DFT results

Crystal; Symmetry; Case; Functional; Remark; Result
Ge2SiS4; P21/c; S self-interstitial; r2SCAN+rVV10 with HSE06 band edges; further charges may be stable; "no-phonon line energy for electron trapping by the defect in charge state +2 2.66 eV; E_rel (e⁻ capture at q = +2) 1.47 eV; ⟨ħω⟩ (e⁻ capture, initial q = +2) 21 meV; lower limit of the Huang-Rhys parameter for electron capture at q = +2 69.2; classical NMP barrier (e⁻ capture, initial charge state +2) 0.24 eV; PL peak position for radiative electron capture by the +2 charge state 1.19 eV"
ordered Sc0.25Ga0.75N; Cm; N vacancy defect, 2a site at (0.06, 0, 0.71); DD-RSH-CAM; further charges may be stable; free-to-bound emission linewidth at 300 K (electron capture in charge state +2) 0.55 eV